the reaction CO2* → CO* + O* on Ir(211) precovered with 7.3 CO per nm², 1.09 nm² cell; r²SCAN+rVV10//rev-vdW-DF2 (remark: the same calculation in rev-vdW-DF2 missed its lab check on clean surfaces' barriers; the layer has a lower arrangement that the search missed; the barrier may be too high, as the path starts above the reactants' lowest state; counts from the reactant's rearranged layer); transition-state energy referenced to the vapor-phase reactant 0.35 eV; transition-state destabilization relative to the clean surface, both energies referenced to the gas (positive = less stable) 0.74 eV
bare monoclinic ZrO2(-111), Cl atom (bonded to 2 Zr of the surface) of reacted WCl6 (split into Cl5W (on O and Zr) and Cl (on Zr)), coverage 0.75 per nm²; r²SCAN ΔSCF on r²SCAN+rVV10 geometries (remark: not checked against measurements; other products may be lower); Cl 2p3/2 binding energy shift relative to Cl bonded to W in gas-phase WCl6 -2.64 eV; Cl 2p3/2 BE shift, initial-state part (reference: Cl bonded to W in gas-phase WCl6) -1.88 eV; Cl 2p3/2 core-level shift minus its initial-state part, relative to Cl bonded to W in gas-phase WCl6 -0.76 eV